Calculated properties

PBEsol predicts that a two-dimensional crystal of zirconium diselenide (ZrSe2) has an ionisation energy of 5.52 eV.